DFT results

AuAsTe2 (P2) by r2SCAN+rVV10 -> average volume of gold atoms by Bader partitioning 31.8 Å^3, average volume of arsenic atoms by Bader partitioning 21.3 Å^3, average volume of tellurium atoms by Bader partitioning 33.7 Å^3
Fe7Ni5 (Cmmm) by DFT-r2SCAN -> average volume of iron atoms by Bader partitioning 11.2 Å^3, average volume of nickel atoms by Bader partitioning 11.7 Å^3
Y3Ir3Si (C2/m) by DFT-r2SCAN -> average volume of yttrium atoms by Bader partitioning 15.2 Å^3, average volume of iridium atoms by Bader partitioning 28.1 Å^3, average volume of silicon atoms by Bader partitioning 12.3 Å^3
Sc5S6 (C2/m) by DFT-r2SCAN -> average volume of scandium atoms by Bader partitioning 10.4 Å^3, average volume of sulfur atoms by Bader partitioning 26.2 Å^3
Fr2RbCrF6 (Fm-3m) by r2SCAN+U -> average volume of francium atoms by Bader partitioning 38.1 Å^3, average volume of rubidium atoms by Bader partitioning 23.5 Å^3, average volume of chromium atoms by Bader partitioning 7.5 Å^3, average volume of fluorine atoms by Bader partitioning 15.2 Å^3
Ti2Fe3Si (P63/mmc) by DFT-r2SCAN -> average volume of titanium atoms by Bader partitioning 10.4 Å^3, average volume of iron atoms by Bader partitioning 13.7 Å^3, average volume of silicon atoms by Bader partitioning 15.7 Å^3
Mg5Rh6Sb (Immm) by DFT-r2SCAN -> average volume of magnesium atoms by Bader partitioning 5.1 Å^3, average volume of rhodium atoms by Bader partitioning 22.8 Å^3, average volume of antimony atoms by Bader partitioning 16.9 Å^3
TbCu4Al8 (I4/mmm) by DFT-r2SCAN -> average volume of terbium atoms by Bader partitioning 17.3 Å^3, average volume of copper atoms by Bader partitioning 18.4 Å^3, average volume of aluminum atoms by Bader partitioning 13.0 Å^3
C32H22O2 (P-1) by r2SCAN+rVV10 -> average volume of carbon atoms by Bader partitioning 10.3 Å^3, average volume of hydrogen atoms by Bader partitioning 6.3 Å^3, average volume of oxygen atoms by Bader partitioning 18.3 Å^3
Pd3RhTe2 (Ibam) by DFT-r2SCAN -> average volume of palladium atoms by Bader partitioning 17.2 Å^3, average volume of rhodium atoms by Bader partitioning 15.3 Å^3, average volume of tellurium atoms by Bader partitioning 21.6 Å^3
Sr2PaS4 (Pbam) by r2SCAN+rVV10 -> average volume of strontium atoms by Bader partitioning 19.2 Å^3, average volume of protactinium atoms by Bader partitioning 20.4 Å^3, average volume of sulfur atoms by Bader partitioning 32.4 Å^3
NaCeTeS (R3m) by r2SCAN+rVV10 -> average volume of sodium atoms by Bader partitioning 9.9 Å^3, average volume of cerium atoms by Bader partitioning 21.6 Å^3, average volume of tellurium atoms by Bader partitioning 47.2 Å^3, average volume of sulfur atoms by Bader partitioning 36.0 Å^3
alpha-YbPdSn by DFT-r2SCAN -> average volume of ytterbium atoms by Bader partitioning 16.1 Å^3, average volume of palladium atoms by Bader partitioning 23.6 Å^3, average volume of tin atoms by Bader partitioning 25.1 Å^3
Na3SiS3 (P21/c) by DFT-r2SCAN -> average volume of sodium atoms by Bader partitioning 9.9 Å^3, average volume of silicon atoms by Bader partitioning 8.7 Å^3, average volume of sulfur atoms by Bader partitioning 37.7 Å^3
Ta2NbGe (Cmcm) by DFT-r2SCAN -> average volume of tantalum atoms by Bader partitioning 17.6 Å^3, average volume of niobium atoms by Bader partitioning 16.6 Å^3, average volume of germanium atoms by Bader partitioning 18.1 Å^3
NiInCr4S8 (F-43m) by DFT-r2SCAN -> average volume of nickel atoms by Bader partitioning 13.9 Å^3, average volume of indium atoms by Bader partitioning 17.9 Å^3, average volume of chromium atoms by Bader partitioning 9.7 Å^3, average volume of sulfur atoms by Bader partitioning 22.8 Å^3